[r²SCAN+SOC] Ti2GaN MAX phase, bismuth atom occupying a titanium lattice site, 1/16 substitution: energy of substitution = 5.76 eV
[vdW-DF-cx] Mg3Y3Ir2Zn (P31m), Ta substituting for Y, 1 in 9 (remark: doubtful: it includes the strain energy of another functional's geometry): energy of substitution = 1.71 eV
[PET-OMat-S (machine-learned potential)] Hf3Si2 (P4/mbm), cadmium atom occupying a hafnium lattice site (6-fold site), 1/18 substitution: energy of substitution = 3.02 eV
[DFT-r2SCAN] MnPd11 (Immm), Ni substituting for Pd (site 2 of 5), 1 in 33 (remark: not the ground state): energy of substitution = 0.13 eV
[r²SCAN+SOC] Sc6CrTe2 (P-62m), sulfur atom occupying a tellurium lattice site, 1/6 substitution (remark: doubtful: it includes the strain energy of another functional's geometry): energy of substitution = -0.51 eV
[DFT-PBEsol] Ti2Rh (I4/mmm), calcium atom occupying a rhodium lattice site, 1/9 substitution: energy of substitution = 4.60 eV
[MS-PBEl] ScAg5 (P4/mmm), lithium atom occupying a silver lattice site (next to 9 Ag and 1 Sc), 1/20 substitution (remark: doubtful: it includes the strain energy of another functional's geometry): energy of substitution = -0.45 eV
[DFT-HSE06] calcium tin oxide (R-3), cobalt atom occupying a calcium lattice site, 1/8 substitution (remark: doubtful: it includes the strain energy of another functional's geometry): energy of substitution = 3.79 eV
[MACE-MPA-0 (machine-learned potential)] Si8C7Ge (F-43m), boron atom occupying a carbon lattice site (site 2 of 2), 1/28 substitution: energy of substitution = 0.42 eV
[r²SCAN+D4] Cd2Zn3S2Se3 (Imm2), gallium atom occupying a zinc lattice site (next to 2 S and 2 Se), 1/9 substitution: energy of substitution = 1.65 eV
[r²SCAN+rVV10] AgZnGaS3 (Cm), Se substituting for S (next to 1 Ag, 1 Ga and 2 Zn), 1 in 18 (remark: doubtful: it includes the strain energy of another functional's geometry): energy of substitution = 0.43 eV
[DFT-HSE06] CdHg2ZnS4 (I-42m), gallium atom occupying a zinc lattice site, 1/4 substitution (remark: doubtful: it includes the strain energy of another functional's geometry): energy of substitution = 0.94 eV